Computed values

r2SCAN run on Ru (hcp) sigma-7 (21-30)[0001] symmetric tilt boundary containing Ge, A = 0.61 nm² per solute (remark: this method missed its lab check) finished: solute binding energy at the most stable site relative to a substitutional site in bulk Ru, negative if bound = -1.22 eV